Calculated properties

RhYCa (I4mm) | r²SCAN+rVV10 | unscreened plasma energy of free electrons: 3.39 eV | least unscreened plasma energy over polarisations: 3.27 eV | lowest plasmon: 11.19 eV | plasmonic quality −ε1/ε2 at 633 nm: 0.51 | sunlight absorbed by an opaque piece: 43 % | daylight through a 10 nm film: 42 %